First-principles data

formula	space group	case	method	result
CSe2 (carbon diselenide)	Cmce, #64	pressurized to 4 GPa	HSE06+D3(BJ)	bulk modulus 26 GPa
C2N2S	Pbca	+3% biaxial strain in the (100) plane, other dimensions held	r2SCAN+D3(BJ)-ATM	mean electron mass 1.79 m_e